DFT results

Ba2AlGeP in P21/m was studied in PBEsol, where its lowest optical phonon at the zone centre (negative if imaginary) equals 48.65 cm⁻¹.
Experimentally, unstrained CaO (phase not stated) has an electron mass of 0.5 m_e (700 K, Hall mobility). Within rVV10, the calcium oxide CaO (under biaxial strain of -3.6% in the (110) plane, other dimensions fixed) is found to have a mean electron mass of 0.55 m_e.
trigonal intermetallic RuAl₅ in No. 164 was studied in r2SCAN, where its density equals 4.256 g/cm³, its mean distance to the nearest neighbour equals 2.682 Å, its lattice constant a equals 2.850 Å, its lattice constant c equals 13.09 Å and its mean distance from the Ru site to its 6 nearest neighbours equals 2.539 Å.
cubic vanadium silicide VSi in No. 198 was studied in OFR2, where its density of states within about 0.2 eV of the Fermi level equals 0.475 states/eV per atom.
Within PBEsol+D3, tetragonal calcium silver tin telluride CaAg₂SnTe₄ in No. 121 is found to have a computed smallest direct gap of 0.616 eV.
Within GFN1-xTB (tight binding), rhombohedral Pb₇Se₃Te₄ in No. 166 (+1.6% axial strain in the [0001] direction) is found to have an energy relative to the unstrained cell of 1.047 meV/atom and a uniaxial stress, positive in tension of 0.783 GPa.
tetragonal intermetallic Cd₅Al₂ in No. 139 (P = 2.5 GPa) was studied in HSE06, where its volume equals 20.6 Å³/atom.
Experimentally, CaC2 (I4/mmm) has a formation enthalpy of -62.7 kJ/mol (298 K). Within r2SCAN, CaC₂-II in No. 15 (remark: doubtful: it includes the strain energy of another functional's geometry) is found to have an energy of formation of -0.21 eV/atom.